1. Lu3TaV7SiO24 (P1), element: Si: r2SCAN mean screening shift of Si 2p3/2 1.27 eV